DFT results

## Pd2InGa (P63/mmc)
r2SCAN results
average volume per atom: 17.1 Å3/atom

## BaIr2GaGe (barium iridium gallium germanide) (P4/nmm, tetragonal)
r2SCAN results
computed energy band gap: 0.00 eV